[GGA-PBEsol] m-phase ZrO2 (P21/c) containing gallium at 3.12% and niobium at 3.12% of all cations, fully relaxed, single Zr30GaNbO64 SQS (remark: not checked against measurements): mean electronic dielectric constant = 5.35
[HSE06 ΔSCF on r²SCAN geometries] amorphous In-Ga-Zn oxide (In:Ga:Zn = 1:2:1), O atom (neighbours Ga at 1.89 Å (which has 4 O), In at 2.14 Å (6 O), In at 2.18 Å (5 O), In at 2.47 Å (6 O)), defect-free, quenched sample 4 (remark: not checked against measurements; a learned potential made the glass): O 1s BE shift vs. mean O BE of the defect-free film = 0.25 eV